First-principles data

When the reaction O-H* + HfCl4 → O-HfCl3* + HCl on m-HfO2(-111) with surface hydroxyls present as bridging OH (2.3 nm⁻²) and terminal OH (2.3 nm⁻²) (1.31 nm² supercell, gas pressure 10 Pa) is calculated with transition-state theory on rev-vdW-DF2//r2SCAN+rVV10 (remark: not checked against measurements; with estimated vibrations), the −k_B d ln k_des/d(1/T) of the gaseous product at 250 °C is 0.50 eV and the log10 k_des (k_des in s⁻¹) for the gaseous product at 250 °C is 11.6. When adsorbed cyclo[C(CH2CH3)(SiH)CHCHCHCH] on the Si-terminated CoSi2(111) surface is calculated with rev-vdW-DF2 (remark: this method missed its lab check), the ΔE_f (vs. CH4(g), SiH4(g), H2(g)) is 5.85 eV. We ran optB88-vdW//rev-vdW-DF2 on Mo(PF3)5 adsorbed on Si-terminated tetragonal MoSi2(112) precovered with 15.7 Si per nm² (1.65 nm² cell) (remark: the same calculation in rev-vdW-DF2 missed its lab check on clean surfaces; the surface itself rearranges; the layer rearranges into a lower form than its reference; the search may have missed a lower arrangement of the layer; the layer is metastable) and found that its formation energy taking Mo(s), HF(g), PH3(g) and H2(g) as the reference states is -12.64 eV and its ΔΔE_ads vs. clean surface (positive = weaker binding) is -1.19 eV. When SiH/C49-TiSi2(021) (Si-terminated, a < c < b) is calculated with optB88-vdW//rev-vdW-DF2 (remark: the same calculation in rev-vdW-DF2 missed its lab check), the formation energy relative to SiH4(g) and H2(g) is -0.49 eV.